Computed values

At the G0W0 with spin-orbit coupling level, Pb3ZnTa2O9 [Cm] shows a calculated band gap of 3.95 eV.

At the DFT-HSE06 level, Cu2MgSnS4 [I-42m] shows a calculated band gap of 1.48 eV. When Cu2MgSnS4 (I-42m) is measured, the band gap is 1.6 eV.

According to DFT-HSE06, Ag$_2$HgGeTe$_2$S$_2$ [C2] has a calculated band gap of 0.74 eV.

According to DFT-r2SCAN, YFe4P12 [Im-3] has a calculated band gap of 0.00 eV. Experiment gives it a band gap of 0 eV (filled skutterudite, a metal, no gap).

According to DFT-r2SCAN, Na2Se2 [P63/mmc] has a calculated band gap of 0.84 eV.

According to DD-r2SCANH, TmGaO$_3$ [P6$_3$cm] (remark: 4f levels left out) has a calculated band gap of 5.93 eV.

At the DFT-HSE06 level, Cs$_2$Cu$_2$TiSe$_4$ [P4$_2$/mcm] shows a calculated band gap of 2.23 eV.

According to DFT-HSE06, AgMg$_2$GaTe$_4$ [Pmn2$_1$] has a calculated band gap of 2.23 eV.

At the DFT-HSE06 level, MgCN$_2$ [R-3m] shows a calculated band gap of 5.00 eV.

According to r2SCAN+U, V$_{12}$O$_{29}$ [Pm] has a calculated band gap of 0.00 eV.

At the DD-r2SCANH with spin-orbit coupling level, MgGa$_2$SiN$_4$ [I-42m] shows a calculated band gap of 4.91 eV.

At the DFT-HSE06 level, PbLa$_2$Te$_4$ [I-42d] shows a calculated band gap of 1.79 eV.